InCdBiBr₅Cl in P1, No. 1
functional: PET-OMAD-S (machine-learned potential)
speed of sound (shear waves, polycrystal): 1.074 km s⁻¹
elastic Debye temperature θD: 110.9 K

In₅GaSe₃S₃ in P3m1, No. 156, under biaxial strain of +2.25% in the (0001) plane
functional: r2SCAN+D3(BJ)
V/N: 28 Å³/atom

Al₂NP in Pmn2₁, No. 31
functional: TPSS
V/N: 15 Å³/atom

MgIrCu₂ in P4/mmm, No. 123
functional: DFT-r2SCAN
density of states N(E) averaged over approximately EF ± 0.2 eV: 0.501 states/eV per atom
average band velocity magnitude at EF: 5.386 10⁵ m/s
orientationally averaged unscreened plasma frequency: 6.081 eV
ab-plane unscreened plasma frequency: 6.137 eV
intraband plasma energy for polarisation parallel to the c axis: 5.968 eV
direction-averaged ρλ: 8.551 10⁻¹⁶ Ω m²

PbCd3SSe3 in Pmm2
functional: DD-PBE0
calculated band gap: 1.7 eV

InAl₃AsSb₃ in Cm, No. 8, at p = 3 GPa
functional: QSGW
calculated band gap: 1.4 eV

SrLa₂O₂F₄ in I4/mmm, No. 139
functional: DFT-HSE06
ΔHf: -3.9 eV/atom

CsNaWCl6 in P312
functional: DFT-r2SCAN
calculated band gap: 0.0 eV